TPSS predicts that CaPtAl3 (I4mm) has an atomic volume of 19.6 Å^3/atom.
HSE06 hybrid DFT gives tetragonal BaAl2Ga2 (I4/mmm) an atomic volume of 22.5 Å^3/atom.
PBEsol0 gives tetragonal Cd3SnTe4 (I-42m) an atomic volume of 36.5 Å^3/atom.
HSE06 hybrid DFT gives tetragonal HgSnAs2 (I-42d) an atomic volume of 28.4 Å^3/atom.
r2SCAN meta-GGA gives monoclinic Na2Cu2TiTe4 (C2/m) an atomic volume of 24.8 Å^3/atom.
PET-MAD-S 1.6 (machine-learned potential) predicts that tetragonal BaSrSn2N4 (I-4) (uniaxially strained by -0.5% along [110]) has an atomic volume of 17.7 Å^3/atom.
TPSS gives ScAgTe2 (P3m1) an atomic volume of 29.3 Å^3/atom.
DFT (PBEsol) gives tetragonal V2RhPt (P4/mmm) an atomic volume of 13.5 Å^3/atom.
r2SCAN meta-GGA gives monoclinic HfZrSn2O8 (C2) an atomic volume of 11.4 Å^3/atom.
SCAN+rVV10 gives monoclinic InAl3AsPSb2 (Cm) an atomic volume of 26.3 Å^3/atom.
PET-MAD-S 1.6 (machine-learned potential) gives rhombohedral LuTiN2 (R-3m) an atomic volume of 11.2 Å^3/atom.
DFT (PBEsol) gives hexagonal YHfPt4Zn2 (P-6m2) an atomic volume of 17.4 Å^3/atom.
r2SCAN meta-GGA predicts that tetragonal GaAl2As2Sb (I-4m2) (uniaxially strained by +2.25% along [100]) has an atomic volume of 25.3 Å^3/atom.
r2SCAN meta-GGA predicts that trigonal LiYAg2P2 (P-3m1) has an atomic volume of 17.6 Å^3/atom.
DFT (PBEsol) predicts that orthorhombic LaLuAg2O2 (Imma) has an atomic volume of 18.8 Å^3/atom.
HSE06 hybrid DFT predicts that orthorhombic ZrNbNiSi3 (Amm2) has an atomic volume of 15.4 Å^3/atom.